Computed values

formula	space group	case	theory	result
tetragonal BGe₂Ru₂Sr	P4/mmm	strontium-site barium, substitution level 1/4	r²SCAN+SOC	density of states within about 0.4 eV of the Fermi level 0.380 states/eV per atom
Ti2VC	P63/mmc	-	DFT (PBEsol)	lowest optical phonon at the zone centre (negative if imaginary) 41.86 cm⁻¹
monoclinic CdI₄V	C2/m	two-dimensional (2D) nanosheet, 1-layer slab	HSE06+D3	electron affinity 3.84 eV
monoclinic AgBi₂ClSe₃	P2₁/m	(010) surface, 10.2 Å slab	DFT (PBEsol)	computed band gap 1.00 eV